Simulation summary

LAK gives PdAuSn$_{2}$ in #164 (-1% [0001] uniaxial strain) a volume per atom of 22.9 Å3/atom.

DFT (r2SCAN) predicts that Y3ScIn2N6 in Pmmm (+3% biaxial strain in the (001) plane, other dimensions held) has a half-trace of the in-plane stress tensor (compression negative) of 11.27 GPa.

EAM (force field) predicts that W$_{2}$NiPt in #25 has a volume per atom of 15.4 Å3/atom.

Measurements on CdSnO3 (R-3) find a band gap of 3.07 eV (ilmenite). DFT-PBE predicts that ilmenite CdSnO3 in R-3 has a calculated VBM–CBM gap of 0.75 eV.

rev-vdW-DF2 gives a freestanding sheet of NbMoS$_{3}$Se (+0.75% uniaxial strain along the shortest lattice vector) a calculated VBM–CBM gap of 0.00 eV.

DFT (LDA) predicts that Ag$_{6}$InSn in #25 ((100) in-plane biaxial strain of +1.5%, no out-of-plane cell relaxation) has a density of states N(E) averaged over approximately E$_{F}$ ± 0.2 eV of 0.317 states/eV per atom, a total energy per atom referenced to zero strain of 5.524 meV atom⁻¹ and a half-trace of the in-plane stress tensor (compression negative) of 3.111 GPa.

HSE06@PBE predicts that CaMg2As2 in P-3m1 has a calculated smallest direct gap of 2.406 eV.

DFT-PBEsol predicts that Ba$_{2}$SrTi$_{3}$O$_{9}$ in #65 (-0.5% (001) biaxial strain) has a total energy per atom referenced to zero strain of 0.782 meV atom⁻¹ and a half-trace of the in-plane stress tensor (compression negative) of -1.873 GPa.

DFT (LDA) gives FeBC in P-6m2 a density of states N(E) averaged over approximately E$_{F}$ ± 0.2 eV of 0.413 states/eV per atom, an average Fermi velocity of 3.543 10⁵ m/s, a spin polarization near the Fermi level of -66.36 % and a largest local spin magnetic moment μ$_{spin}$ of 2.553 μB.

DFT-PBEsol gives ZrNbCN in #123 a bulk modulus of 285 GPa.

DFT-PBE predicts that Ti$_{2}$MoPt in #225 has a bulk modulus of 194 GPa.

DFT (r2SCAN) predicts that TlTe in #140 ((100) in-plane biaxial strain of +2%, no out-of-plane cell relaxation) (remark: doubtful) has a density of states N(E) averaged over approximately E$_{F}$ ± 0.4 eV of 0.253 states/eV per atom.